Ti3Ru (Fm-3m), at 10 GPa | r²SCAN | density of states within about 0.2 eV of the Fermi energy: 0.751 states/eV per atom | mean Fermi speed: 4.125 10⁵ m/s | electron spin polarization in an energy window around EF: -4.20 % | maximum atom-resolved spin moment: 1.216 Bohr magnetons
orthorhombic Zn2LaGeC (Cmcm, #63), -0.8% biaxial strain in the (001) plane | MVS | density of states within about 0.2 eV of the Fermi energy: 0.431 states/eV per atom
cubic V7Ge (Pm-3, #200) | WC | density of states within about 0.2 eV of the Fermi energy: 0.957 states/eV per atom
trigonal MgMoNbC (P-3m1, #164) | HSE06 | density of states within about 0.2 eV of the Fermi energy: 0.486 states/eV per atom
Fe2IrB3 (R32) | HISS | density of states within about 0.2 eV of the Fermi energy: 0.304 states/eV per atom
hexagonal Ta2WS4Se2 (P-6m2, #187), -4.5% biaxial strain in the (0001) plane | rSCAN | density of states within about 0.2 eV of the Fermi energy: 0.506 states/eV per atom
tetragonal CuRu2Co (P4/mmm, #123) | WC | density of states within about 0.2 eV of the Fermi energy: 1.223 states/eV per atom | mean Fermi speed: 3.267 10⁵ m/s | electron spin polarization in an energy window around EF: -12.00 % | maximum atom-resolved spin moment: 0.585 Bohr magnetons | orbital magnetic moment μL of the most magnetic species: 0.025 Bohr magnetons
TaNbPd6 (P-6m2), +1% biaxial strain in the (11-20) plane | PBEsol | density of states within about 0.2 eV of the Fermi energy: 0.517 states/eV per atom | strain energy: 3.793 meV atom⁻¹ | mean in-plane normal stress in the tension-positive convention: 4.035 GPa
Ba2FeTaO6 (P4/mmm), +1.6% biaxial strain in the (001) plane, other dimensions held | r²SCAN (remark: not the ground state) | density of states within about 0.2 eV of the Fermi energy: 0.139 states/eV per atom | electron spin polarization in an energy window around EF: -69.36 % | maximum atom-resolved spin moment: 4.059 Bohr magnetons | strain energy: 7.787 meV atom⁻¹ | mean in-plane normal stress in the tension-positive convention: 5.873 GPa
tetragonal NbNaCs2OF5 (I4mm, #107), +1% uniaxial strain along [110], other dimensions held | PBEsol | density of states within about 0.2 eV of the Fermi energy: 0.540 states/eV per atom | strain energy: -0.620 meV atom⁻¹ | stress along the uniaxial loading direction (positive for tension): 0.635 GPa
tetragonal AlCr6Si (P4/mmm, #123) | PBEsol+SOC (remark: doubtful) | density of states within about 0.2 eV of the Fermi energy: 0.560 states/eV per atom | maximum atom-resolved spin moment: 1.867 Bohr magnetons | highest atom-resolved orbital moment mL in absolute value: 0.011 Bohr magnetons
GdNiPd3In (R3m) | MGGAC | density of states within about 0.2 eV of the Fermi energy: 0.502 states/eV per atom | electron spin polarization in an energy window around EF: 19.64 % | maximum atom-resolved spin moment: 6.897 Bohr magnetons
orthorhombic Ti3Ta2ZrGe2Si (Amm2, #38) | r2SCAN-L | density of states within about 0.2 eV of the Fermi energy: 0.344 states/eV per atom
trigonal HfSeTe (P3m1, #156) | PBEsol+SOC | density of states within about 0.2 eV of the Fermi energy: 0.225 states/eV per atom
tetragonal W3Si2 (P4/mbm, #127), +1% biaxial strain in the (001) plane | r2SCAN+SOC | density of states within about 0.2 eV of the Fermi energy: 0.478 states/eV per atom | strain energy: 3.026 meV atom⁻¹ | mean in-plane normal stress in the tension-positive convention: 3.246 GPa
rhombohedral Al6AgCo (R-3, #148) | HSE06 | density of states within about 0.2 eV of the Fermi energy: 0.324 states/eV per atom